| compound | space group | case | theory | remark | formation enthalpy [eV] |
|---|---|---|---|---|---|
| CSiTaW | P1̄ | neutral Ta vacancy (16-fold site), under +1.2% of biaxial strain in the (001) plane (on the ordered crystal's own axes), 24-atom cell, from the pure elements | PW91 | doubtful: it includes the strain energy of another functional's geometry | 1.48 |
| L10 PdPt | P4/mmm | neutral Pt-on-Pd antisite, 32-atom cell, Pt-rich | GGA-PBE | doubtful: it includes the strain energy of another functional's geometry | -0.03 |
| Al3N2P | P3m1 | neutral N vacancy (site 1 of 4), 36-atom cell, from the pure elements | r2SCAN meta-GGA | - | 6.11 |
| InLiO | P4/mmm | neutral In self-interstitial, 24-atom cell, from the pure elements | MACE-MPA-0 (machine-learned potential) | - | 0.20 |
| AlBiFe₂O₆ | R3 | neutral Al vacancy, 40-atom cell, from the pure elements | r2SCAN+rVV10 | doubtful: it includes the strain energy of another functional's geometry | 8.89 |
| Ga₈SSe₇ | P1 | neutral Ga vacancy (site 3 of 8), 32-atom cell, from the pure elements | PET-MAD-S 1.6 (machine-learned potential) | doubtful: it includes the strain energy of another functional's geometry | 2.28 |
| ZrO2 | P42/nmc | neutral Zr interstitial, 24-atom cell, Zr-rich | GGA-PBEsol | - | 2.64 |
| AuAg | P-6m2 | neutral Au interstitial, 36-atom cell, Ag-rich | GGA-PBEsol | doubtful: it includes the strain energy of another functional's geometry | 3.01 |
| Co₂Sb | P4/nmm | neutral O interstitial, 24-atom cell, Co-rich | GGA-PBEsol | doubtful | 0.80 |
| Ge₂Sn | P3̄m1 | neutral Ge vacancy (next to 4 Ge), 24-atom cell, Sn-rich | PET-MAD-S 1.6 (machine-learned potential) | - | 2.45 |
| Ge₂Si₅ | Cm | neutral Ge vacancy (site 3 of 4), 42-atom cell, Si-rich | SCAN | doubtful: it includes the strain energy of another functional's geometry | 3.75 |
| CGe₃ | P3m1 | neutral Ge-on-C antisite defect (site 1 of 2), 32-atom cell, Ge-rich | GGA-PBE | - | 0.92 |
| Li₄Mn₃Nb₃O₁₆Te₂ | Cm | neutral Li vacancy (site 1 of 4), 28-atom cell, from the pure elements | GGA-PBE | not the ground state | 2.03 |
| Ba₃O₉Ru₂Zr | P6₃/mmc | neutral O vacancy (next to 2 Ru), 30-atom cell, from the pure elements | MACE-MPA-0 (machine-learned potential) | - | 3.48 |
| Al₁₂NbTaTi₂ | Pmmm | neutral Ta-on-Ti antisite defect, 32-atom cell, from the pure elements | PET-MAD-S 1.6 (machine-learned potential) | - | 0.21 |
| B27 titanium monosilicide | - | neutral B interstitial, 32-atom cell, Ti-rich | GGA-PBE | - | 1.40 |
| P₂S₆Ti | Fdd2 | neutral Ti vacancy, 36-atom cell, from the pure elements | GGA-PBE | doubtful: it includes the strain energy of another functional's geometry | 6.59 |
| GaN₃Y₂ | P3m1 | neutral Y vacancy (site 1 of 4), 36-atom cell, from the pure elements | GGA-PBEsol | - | 9.92 |
| Ge₅N₈Si | I4̄ | neutral Ge vacancy (site 1 of 2), 28-atom cell, from the pure elements | GGA-PBE | - | 7.58 |
| Te₄Ti₅ | I4/m | neutral Ti vacancy (12-fold site), 27-atom cell, Te-rich | GGA-PBEsol | - | 0.70 |
| maldonite (Au₂Bi) | - | neutral Bi vacancy, 24-atom cell, Au-rich | MS2 | doubtful: it includes the strain energy of another functional's geometry | 1.30 |
| MgO₃Zn₂ | Cm | neutral O vacancy (site 2 of 6), 36-atom cell, from the pure elements | GGA-PBE | - | 4.15 |
| Al3As2Sb | P3m1 | neutral Al vacancy (next to 4 As), 24-atom cell, from the pure elements | r2SCAN meta-GGA | doubtful: it includes the strain energy of another functional's geometry | 3.96 |
| HfReSi | P31m | neutral Hf vacancy, 27-atom cell, from the pure elements | vdW-DF-cx | doubtful: it includes the strain energy of another functional's geometry | 5.51 |